First-principles data

rev-vdW-DF2 run on adsorbed BH3 on Mo(110) with preadsorbed O at 8.0 atoms/nm², 1.12 nm² of surface per periodic cell (remark: this method missed its lab check on clean surfaces; the layer rearranges into a higher form than its reference, and a lower one may exist) finished: adsorption energy (negative if bound) = -2.06 eV, change in adsorption energy from the clean surface (positive if weaker) = 0.91 eV